DFT results

We ran ωB97M-V//ωB97X-D3(BJ) on gaseous RuI2⁺ (sextet, cation of: ruthenium diiodide) (remark: a ground state's spin is unsure) and found that its electronic energy of the quartet relative to the sextet is -0.16 eV.